{"compound": "Rb₃GaO₃", "space_group": "C2/m, monoclinic", "method": "DFT-r2SCAN", "electrons per atom (filled shells, O 2p)": 5.2, "band centre from the valence band top (filled shells, O 2p) [eV]": -0.98}
{"compound": "NbW2Fe9", "space_group": "R-3m", "method": "DFT-r2SCAN", "electrons per atom (filled shells, Nb 4d)": 4.3, "band centre from the Fermi level (filled shells, Nb 4d) [eV]": -2.61, "electrons per atom (filled shells, W 5d)": 5.1, "band centre from the Fermi level (filled shells, W 5d) [eV]": -2.68, "electrons per atom (filled shells, Fe 3d)": 6.7, "band centre from the Fermi level (filled shells, Fe 3d) [eV]": -2.71}
{"compound": "NiSc₇Cl₁₂", "space_group": "R3̄, rhombohedral", "method": "DFT-r2SCAN", "electrons per atom (filled shells, Ni 3d)": 8.7, "band centre from the valence band top (filled shells, Ni 3d) [eV]": -3.05, "electrons per atom (filled shells, Sc 3d)": 1.7, "band centre from the valence band top (filled shells, Sc 3d) [eV]": -3.01, "electrons per atom (filled shells, Cl 3p)": 5.5, "band centre from the valence band top (filled shells, Cl 3p) [eV]": -5.92}
{"compound": "Ti₂CrAg", "space_group": "P4/mmm, tetragonal", "method": "DFT-r2SCAN", "electrons per atom (filled shells, Ti 3d)": 2.9, "band centre from the Fermi level (filled shells, Ti 3d) [eV]": -1.61, "electrons per atom (filled shells, Cr 3d)": 5.1, "band centre from the Fermi level (filled shells, Cr 3d) [eV]": -1.96, "electrons per atom (filled shells, Ag 4d)": 9.8, "band centre from the Fermi level (filled shells, Ag 4d) [eV]": -5.44}